* aqueous cleavage of the B-N bond of B(OH)2-NHB(NH2)2 (a cluster model of boron nitride) by water (helped by H3PO4), explicit solvation by 3 further H2O, 1 mol dm⁻³ etchant, by an associative mechanism: LC-ωPBE-D3(BJ)/SMD//B3LYP-D4 (remark: this method missed its lab check; the change with temperature is unreliable) log10 of the Eyring rate per bond in s⁻¹ (80 °C, 1 mol/L of etchant) 5.5, log10 of the Eyring rate per bond in s⁻¹ (160 °C, 1 mol/L of etchant) 4.9
* the aqueous cleavage of the B-O bond of B(OH)2-OSi(OH)3 (a cluster model of borosilicate glass) by acid hydrolysis with H3O⁺, 3 further explicit waters, etchant at 1 mol/L, associative path: r2SCAN-D4/SMD//B3LYP-D4 (remark: this method missed its lab check; the change with temperature is unreliable; probably too high, as the hydronium must stay beside the bond) log10 of the Eyring rate per bond in s⁻¹ (80 °C, 1 mol/L of etchant) 0.8, log10 of the Eyring rate per bond in s⁻¹ (160 °C, 1 mol/L of etchant) 1.0
* Ge–Ge bond cleavage by water in the Ge cluster model GeH(GeH₃)₂-GeH₃ in the aqueous phase, +3 explicit H2O, pure H2O, direct, no adduct: ωB97M-V/C-PCM//B3LYP-D4 (remark: this method missed its lab check; the change with temperature is unreliable; rough, as its top isn't a saddle; ωB97M-V's barriers for Ge and SiGe are far above those from measured etch rates) log10 of the Eyring rate per bond in s⁻¹ (80 °C, in pure water) -19.1, log10 of the Eyring rate per bond in s⁻¹ (160 °C, in pure water) -14.4
* Ge–O bond scission by H₃PO₄ in water for GeH(GeH₃)₂–OH (a cluster model of Ge), explicit solvation by 3 further H2O, 1 mol dm⁻³ etchant, by an associative mechanism: ωB97M-V/C-PCM//B3LYP-D4 (remark: this method missed its lab check; the change with temperature is unreliable; rough, as its top isn't a saddle) log10 of the Eyring rate per bond in s⁻¹ (80 °C, 1 mol/L of etchant) 1.7, log10 of the Eyring rate per bond in s⁻¹ (160 °C, 1 mol/L of etchant) 2.1
* aqueous Si-H bond oxidation with AcOOH as the oxidant in the Si(GeH₃)F₂-H cluster used to model SiGe, 3 extra explicit H2O, [etchant] = 1 M, multistep oxidation pathway: LC-ωPBE-D3(BJ)/SMD//B3LYP-D4 (remark: this method missed its lab check; the change with temperature is unreliable) log10 of the Eyring rate per bond in s⁻¹ (80 °C, 1 mol/L of etchant) -1.9
* wet chemical oxidation of the Ge-Si bond in SiGe (cluster model Ge(SiH₃)(OH)₂-SiH₃) by HO₂⁻ in water, 2 extra explicit H2O, [etchant] = 1 M, multistep oxidation pathway: PBE0-D3(BJ)/SMD//B3LYP-D4 (remark: this method missed its lab check; the change with temperature is unreliable; another path, with a much lower barrier, may be taken instead; ωB97M-V's barriers for Ge and SiGe are far above those from measured etch rates) log10 of the Eyring rate per bond in s⁻¹ (80 °C, 1 mol/L of etchant) 5.6
* aqueous cleavage of the Ge-S bond of Ge(OH)3-SGeH3 (a cluster model of sulfur-passivated germanium) by acid hydrolysis with H3O⁺, explicit solvation by 3 further H2O, 1 mol dm⁻³ etchant, by an associative mechanism: LC-ωPBE-D3(BJ)/SMD//B3LYP-D4 (remark: this method missed its lab check; the change with temperature is unreliable; probably too high, as the hydronium must stay beside the bond) log10 of the Eyring rate per bond in s⁻¹ (80 °C, 1 mol/L of etchant) -4.5, log10 of the Eyring rate per bond in s⁻¹ (160 °C, 1 mol/L of etchant) -3.3
* Si-O bond breaking by HF₂⁻ in the water-solvated Si(CH₃)₂(OH)-OSiH₃ cluster model of a low-permittivity organosilicate, explicit solvation by 3 further H2O, 1 mol dm⁻³ etchant, by an associative mechanism: LC-ωPBE-D3(BJ)/SMD//B3LYP-D4 (remark: this method missed its lab check; the change with temperature is unreliable) log10 of the Eyring rate per bond in s⁻¹ (80 °C, 1 mol/L of etchant) 0.0
* aqueous Ge-O scission with H₂O₂ as the etching species (no O-O cleavage, GeCl₂(OH)-OGeH₃ cluster for GeO₂), explicit solvation by 3 further H2O, 1 mol dm⁻³ etchant, by an associative mechanism: LC-ωPBE-D3(BJ)/SMD//B3LYP-D4 (remark: this method missed its lab check; the change with temperature is unreliable) log10 of the Eyring rate per bond in s⁻¹ (80 °C, 1 mol/L of etchant) 2.0
* the aqueous cleavage of the Si-N bond of Si(NH2)F2-NHSiH3 (a cluster model of silicon nitride) by water (helped by H3PO4), 3 further explicit waters, etchant at 1 mol/L, associative path: ωB97M-V/C-PCM//B3LYP-D4 (remark: this method missed its lab check; the change with temperature is unreliable; probably overstates the barrier, as another protonated group would leave first; ωB97M-V's Si-N barriers are far below those from measured etch rates) log10 of the Eyring rate per bond in s⁻¹ (80 °C, 1 mol/L of etchant) 1.8, log10 of the Eyring rate per bond in s⁻¹ (160 °C, 1 mol/L of etchant) 3.8
* the aqueous cleavage of the Si-O bond of Si(OH)3-OH by H3PO4, 3 further explicit waters, etchant at 1 mol/L, associative path: DLPNO-CCSD(T)/CBS//B3LYP-D4 plus ωB97M-V/SMD solvation (remark: this method missed its lab check; the change with temperature is unreliable) log10 of the Eyring rate per bond in s⁻¹ (80 °C, 1 mol/L of etchant) 1.0, log10 of the Eyring rate per bond in s⁻¹ (160 °C, 1 mol/L of etchant) 1.2
* the aqueous cleavage of the Ge-Si bond of GeH(GeH3)(SiH3)-SiH3 (a cluster model of SiGe) by HF, 3 further explicit waters, etchant at 1 mol/L, direct path with no adduct: LC-ωPBE-D3(BJ)/SMD//B3LYP-D4 (remark: this method missed its lab check; the change with temperature is unreliable; ωB97M-V's barriers for Ge and SiGe are far above those from measured etch rates) log10 of the Eyring rate per bond in s⁻¹ (80 °C, 1 mol/L of etchant) -15.8
* Si–Si bond breaking by F⁻ attack on Si(SiH₃)F₂-SiH₃ in water (cluster model for Si), explicit solvation by 3 further H2O, 1 mol dm⁻³ etchant, by an associative mechanism: LC-ωPBE-D3(BJ)/SMD//B3LYP-D4 (remark: this method missed its lab check; the change with temperature is unreliable) log10 of the Eyring rate per bond in s⁻¹ (80 °C, 1 mol/L of etchant) 0.5
* splitting of the SiH-Si bond by OH⁻ at a (111)-type corner atom of a water-solvated ten-atom silicon cage with dangling bonds saturated by hydrogen, 1 M etchant, +3 explicit H2O, direct reaction, no adduct formed: r2SCAN-D4/SMD//B3LYP-D4 (remark: this method missed its lab check; the change with temperature is unreliable) log10 of the Eyring rate per bond in s⁻¹ (80 °C, 1 mol/L of etchant) 1.9
* the aqueous cleavage of the Si-C bond of Si(OH)3-CH2OH (a cluster model of a low-k film, as made or after a plasma) by HF2⁻, 3 further explicit waters, etchant at 1 mol/L, associative path: LC-ωPBE-D3(BJ)/SMD//B3LYP-D4 (remark: this method missed its lab check; the change with temperature is unreliable; B3LYP-D4 and ωB97M-V disagree, so the saddle may be misplaced) log10 of the Eyring rate per bond in s⁻¹ (80 °C, 1 mol/L of etchant) -10.1
* the aqueous cleavage of the Si-H bond of SiH(SiH3)2-H (a cluster model of silicon) by acid hydrolysis with H3O⁺, 3 further explicit waters, etchant at 1 mol/L, direct path with no adduct: DLPNO-CCSD(T)/CBS//B3LYP-D4 plus ωB97M-V/SMD solvation (remark: this method missed its lab check; the change with temperature is unreliable; probably too high, as the hydronium must stay beside the bond) log10 of the Eyring rate per bond in s⁻¹ (80 °C, 1 mol/L of etchant) -10.9, log10 of the Eyring rate per bond in s⁻¹ (160 °C, 1 mol/L of etchant) -8.2
* H₂O₂-mediated oxidation of the Si–Si bond of SiH(GeH₃)(SiH₃)-SiH₃ (a molecular model of SiGe) in water, 3 extra explicit H2O, [etchant] = 1 M, multistep oxidation pathway: ωB97M-V/C-PCM//B3LYP-D4 (remark: this method missed its lab check; the change with temperature is unreliable) log10 of the Eyring rate per bond in s⁻¹ (80 °C, 1 mol/L of etchant) -10.3
* the aqueous cleavage of the Si-Si bond of SiH(NH2)2-SiH3 (a cluster model of silicon-rich nitride) by OH⁻, 3 further explicit waters, etchant at 1 mol/L, associative path: DLPNO-CCSD(T)/CBS//B3LYP-D4 plus ωB97M-V/SMD solvation (remark: this method missed its lab check; the change with temperature is unreliable) log10 of the Eyring rate per bond in s⁻¹ (80 °C, 1 mol/L of etchant) 4.1
* NH₃-aided aqueous reaction of water with the In₂O₃ model cluster In(OH)₂(H₂O)-OIn(OH)₂(H₂O) that breaks the In–O bond, 3 additional explicit water molecules, 1 M etchant, hydrolysis: ωB97M-V/C-PCM//B3LYP-D4 (remark: this method missed its lab check; the change with temperature is unreliable; the metal has fewer neighbors than in many solids, so may react far more easily than its film; the metal may hold too few waters; ωB97M-V's barriers on metals are below measured ones; forms with a further bridge, which can be much lower, were left out) log10 of the Eyring rate per bond in s⁻¹ (80 °C, 1 mol/L of etchant) 6.5
* the aqueous cleavage of the Si-O bond of SiF3-OSi(OH)F2 (a cluster model of SiO2) by HF, 3 further explicit waters, etchant at 1 mol/L, associative path: r2SCAN-D4/SMD//B3LYP-D4 (remark: this method missed its lab check; the change with temperature is unreliable) log10 of the Eyring rate per bond in s⁻¹ (80 °C, 1 mol/L of etchant) 9.2
* the aqueous oxidation of the Si-Si bond of SiH2(OH)-SiF3 (a cluster model of silicon) by H2O2, 3 further explicit waters, etchant at 1 mol/L, multistep oxidation: r2SCAN-D4/SMD//B3LYP-D4 (remark: this method missed its lab check; the change with temperature is unreliable) log10 of the Eyring rate per bond in s⁻¹ (80 °C, 1 mol/L of etchant) 8.8
* Si-N bond scission by aqueous H₂SO₄ in SiF₃-NHSiH₃ (a model cluster for Si3N4), 3 additional explicit water molecules, 1 M preassociated etchant, associative pathway: ωB97M-V/C-PCM//B3LYP-D4 (remark: this method missed its lab check; the change with temperature is unreliable; rough, as its top isn't a saddle; ωB97M-V's Si-N barriers are far below those from measured etch rates) log10 of the Eyring rate per bond in s⁻¹ (80 °C, 1 mol/L of preassociated etchant) 5.2, log10 of the Eyring rate per bond in s⁻¹ (160 °C, 1 mol/L of preassociated etchant) 4.8
* Si-O bond breaking by HF(aq) in SiO₂ modeled as a Si(OH)₃-OSiH₃ cluster, no further explicit waters, etchant at 1 mol/L, associative path: LC-ωPBE-D3(BJ)/SMD//B3LYP-D4 (remark: this method missed its lab check; the change with temperature is unreliable) log10 of the Eyring rate per bond in s⁻¹ (80 °C, 1 mol/L of etchant) -2.7
* the aqueous cleavage of the Ge-Si bond of Ge(GeH3)2(OH)-SiH3 (a cluster model of SiGe) by HF2⁻, 3 further explicit waters, etchant at 1 mol/L, direct path with no adduct: r2SCAN-D4/SMD//B3LYP-D4 (remark: this method missed its lab check; the change with temperature is unreliable; ωB97M-V's barriers for Ge and SiGe are far above those from measured etch rates) log10 of the Eyring rate per bond in s⁻¹ (80 °C, 1 mol/L of etchant) -9.6